Simulation summary

- Lu4Ta12O35S (#8): HSE06 net magnetic moment 0.0 μB per atom
- HfSi2 (#63), (010) surface: r2SCAN surface energy 0.8 J/m²
- MnIn14GeTe8Se16 (Cm): r2SCAN+rVV10 bulk modulus 18 GPa
- Sb2SeS2 (#166): G0W0 from r2SCAN (with r2SCAN's spin-orbit coupling added) calculated least direct gap by G0W0 with spin-orbit coupling 0.70 eV, calculated excess of the least direct gap over the band gap by G0W0 with spin-orbit coupling 0.00 eV
- ScNiAl (#63), (001) surface, nonmagnetic calculation: r2SCAN surface energy 1.8 J/m²
- HgRh2S4 (#10): r2SCAN formation energy -0.4 eV per atom
- RbCaAl3Si5O16 (P3): r2SCAN+rVV10 shear modulus 33 GPa, Young's modulus 83 GPa
- TaNb2Re3 (#65): r2SCAN net magnetic moment 0.0 μB per atom
- Pd2S3 (Pmmn), interstitial H: r2SCAN+rVV10, against HSE06's band edges defect's deepest level, from the nearer band edge 0.34 eV, defect's donor level, below the conduction-band bottom 0.34 eV, defect's acceptor level, above the valence-band top 0.74 eV, formation energy of interstitial H⁺ at the valence-band top 1.00 eV
- Cd2Si2SbAs3 (P2221): r2SCAN+rVV10 net magnetic moment 0.0 μB per atom
- Ag3TaO4 (P4122): r2SCAN density 8.39 g/cm³, energy above competing phases 50 meV/atom, cohesive energy 4.89 eV/atom
- Cu2Cd2Zn2GeS7 (#44): DD-r2SCANH with spin-orbit coupling excess of the least direct gap over the band gap by DD-r2SCANH 0.00 eV
- LiPrSi2O6 (#15): r2SCAN bulk modulus 89 GPa
- Ag2GaAl2C (#164), (0001) surface, slab: large: RPBE adsorption energy of O by RPBE 1.92 eV
- BaAc5Te8 (#82), neutral Te monovacancy: r2SCAN+rVV10 change of the net moment by a vacancy 0.00 μB
- CaCd(SO4)2 (#119): HSE06 calculated least direct gap 6.04 eV
- Ba3LaRu2Ta2O12 (#115): r2SCAN volume 13 Å³ per atom
- SrCaBN2Cl (#62): an estimate of Ce³⁺'s light (r2SCAN+U ΔSCF and a learned potential's force constants) estimated Stokes shift of Ce³⁺ 0.33 eV, estimated width of each of Ce³⁺'s two emission bands at 300 K 247 meV
- BaNiO3 (#166): r2SCAN+U density 6.26 g/cm³, energy above competing phases 57 meV/atom, states at Fermi level 0.28 per eV per atom
- Al3GeSeS (P3m1): r2SCAN net magnetic moment 0.0 μB per atom
- AcBiO2Te (Cmcm): r2SCAN+rVV10 volume 22 Å³ per atom
- triclinic WO3, (100) surface: r2SCAN surface energy 1.0 J/m²
- Mo4SeS7 (#186): r2SCAN density 4.91 g/cm³, energy above competing phases 1 meV/atom, cohesive energy 4.74 eV/atom
- ZnGaAl2SiN5 (#4), (10-2) surface: r2SCAN surface energy 2.0 J/m²
- Mg6Zn7InTe7Se7 (R3), (10-11) surface: r2SCAN (remark: may be polar) surface energy 0.5 J/m²
- TlV4Se4S4 (Cm): r2SCAN (remark: the magnetic order is undecided) largest atomic moment 1.36 μB, magnetisation 0.18 T, size of the spin polarisation at Fermi level 52 %, lead of parallel spins over the best other order 1 meV per magnetic atom
- CaSnF6 (#148): r2SCAN, averaged at 300 K, over all directions mean hole mass 32.10 mₑ
- Hf5W2C6O2 (#166): r2SCAN volume 12 Å³ per atom
- Hf2Zr7InC8Sb (R3m): r2SCAN elongation of the equilibrium shape 1, share of the equilibrium shape on its main form of face 93 %, mean surface energy of the equilibrium shape 0.31 J/m²
- CaLaMgPN4 (#82): r2SCAN density 4.59 g/cm³, energy above competing phases 107 meV/atom, cohesive energy 4.98 eV/atom
- AgAl2 (Fm-3m): r2SCAN volume 18 Å³ per atom
- Mg24HgZn7O32 (#221): r2SCAN net magnetic moment 0.0 μB per atom